DFT results

Q: What does B2GP-PLYP-D3(BJ)//ωB97X-D3(BJ) give for the gas-phase ion-pair formation e⁻ + TeOCl → TeO⁺ + Cl⁻ + e⁻ (remark: not checked against measurements)?
A: The thermochemical threshold at 0 K is 8.04 eV.

Q: What does r2SCAN on HSE06 geometries give for a substitutional manganese impurity at the gallium site (MnGa) in hexagonal gallium nitride (charge 0, spin 2, about C3v symmetry, nucleus: Mn with 4 N at 1.91 to 2.01 Å, part of the defect and with the most spin) (remark: transition-metal guests' couplings missed their lab check; the orbital term is left out, and may be large)?
A: The ⁵⁵Mn Fermi contact parameter is -72.9 MHz and the uniaxial hyperfine parameter b of manganese-55 (defined by A∥ = a + 2b) is -29.3 MHz.

Q: What does r2SCAN+rVV10 give for I2 adsorbed on hydroxylated α-Al2O3(0001), with 15.3 bridging OH per nm² (coverage 0.73 per nm², intact)?
A: The shortest I-O bond length between adsorbate and surface is 2.52 angstrom, the min. d(H···I), H-bond with surface O-H as the donor is 2.83 angstrom and the largest adsorption-induced change in I-I bond length is 0.082 angstrom.

Q: What does HSE06 ΔSCF give for an O atom (bonded to 1 Si at 1.64 Å and 1 Hf at 1.96 Å with an angle of 128°; 2.0 Å into the amorphous SiO2 from the SiO2/HfO2 interface nearest the channel's upper face) in a stack of HfO2/SiO2 on Si(001) (remark: atoms' shifts narrowly missed their lab check; one small model of the interface)?
A: The O 1s XPS chemical shift referenced to the mean line in the interior of the amorphous SiO2 above the channel is -0.65 eV.

Q: What does B2GP-PLYP-D3(BJ)//ωB97X-D3(BJ) give for the gas-phase ion-pair formation e⁻ + RuCl2Br2 → RuCl2Br⁺ + Br⁻ + e⁻ (remark: not checked against measurements; a ground state's spin is unsure)?
A: The thermochemical threshold at 0 K is 8.16 eV.

Q: What does DFT-PBEsol give for perovskite SrTiO3 with 1 Ga substituting for Ti and 1 H interstitial per 4 formula units (lowest-energy configuration found, zero stress, space group Pm, pseudocubic axes with a ≤ b ≤ c) (remark: the same calculation in r2SCAN+rVV10 missed its lab check; the cell is polar, so this may be a frozen ferroelectric's response; omits the quantum motion that keeps real SrTiO3 non-polar)?
A: The soft-mode frequency along the a axis is 133 1/cm, the frequency of the soft mode polarized along b is 48 1/cm, the polar soft-mode frequency ω_SM along c is 87 1/cm, the a-axis soft-mode contribution normalized to the a-axis ionic dielectric constant is 0.33, the soft-mode fraction of the ionic dielectric constant along b is 0.51 and the relative contribution of the soft mode to the lattice dielectric constant along c is 0.10.

Task: estimate the transition-state theory on r2SCAN+rVV10 result for the reaction APTES → Si(OEt)2(C3H8N)* + OEt* (with further changes of bonds; APTES = (3-aminopropyl)triethoxysilane) on amorphous HfO2 with 6.7 OH per nm² (1.19 nm² cell, gas at 10 Pa) (remark: this method missed its lab check on sticking probabilities; a lower path may exist; one patch of a glass that a learned potential made).
Answer: log10(A / s⁻¹) for the reaction from the adsorbed state at 250 °C 10.7 and log k (base 10, k in s⁻¹) for the surface reaction from the adsorbed state at 250 °C 2.9

Q: What does HSE06 on r2SCAN geometries give for the I1 stacking fault on (0001) in indium nitride (P6_3mc) (3% out-of-plane tensile strain, with work against the resulting constant stress counted in the energy, periodic array with 50 Å spacing) (remark: not checked against measurements)?
A: The calculated BGN is 0.021 eV, the VBM shift relative to the perfect crystal is 0.010 eV, the conduction band offset relative to the perfect crystal (positive upward) is -0.011 eV and the calculated E_g without the fault is 0.480 eV.

Task: estimate the r2SCAN + Landauer transport result for the Σ3 (111) symmetric tilt grain boundary about the [1-10] axis in CsCl-type NiAl, with S substituting for Al (3.52 solute atoms/nm²) (remark: this method missed its lab check on pure metals' clean boundaries; may not be converged).
Answer: solute contribution to the specific grain boundary resistance 0.452 fΩ m², resistance–area product (RA) 1.15 fΩ m², ⟨R⟩, average electron reflection probability 55.4 % and Landauer conductance per unit area 0.4816 ×10¹⁵ S/m²

Task: estimate the binary-encounter-Bethe (BEB) theory on Hartree-Fock orbitals with an ωB97M-V threshold result for gaseous POCl2 (name: dichlorooxophosphorus) (remark: not checked against measurements).
Answer: total electron impact ionisation cross-section at 100 eV 9.34 Å², total electron impact ionisation cross-section at 200 eV 7.51 Å², total electron impact ionisation cross-section at 500 eV 4.43 Å² and total electron impact ionisation cross-section at 1000 eV 2.69 Å²

Q: What does r2SCAN + Boltzmann transport with a constant mean free path give for filled skutterudite Co4SnSb12 (after r2SCAN structural relaxation) (remark: this method missed its lab check; the bands' parts of the mean Hall coefficient nearly cancel, so unequal scattering could change even its sign)?
A: The apparent carrier concentration from the magnitude of the mean Hall coefficient at 295 K is 1.51 ×10²² cm⁻³ and the Hall mobility per nanometre of carrier mean free path (T = 295 K) is 1.52 cm²/(V s).

Q: What does DFT-HSE06 give for a defect pair of oxygen at an interstitial site and a substitutional nitrogen impurity at the carbon site (O_i–N_C) in 4H-silicon carbide (4H polytype, charge 0, spin 1/2, on the quasi-cubic site of C, about Cs symmetry, nucleus: Si with 1 O at 1.62 Å, 2 C at 1.85 Å and 1 N at 1.95 Å, with the most spin) (remark: this charge is never the stable one)?
A: The atomic spin population (Voronoi partitioning) is 0.282 electrons, the s contribution to the site's PAW-sphere spin magnetisation is 0.031 electrons, the net p-electron spin within the atom's projector augmented-wave sphere is 0.084 electrons and the d-projected spin magnetization within the atom's PAW sphere is 0.023 electrons.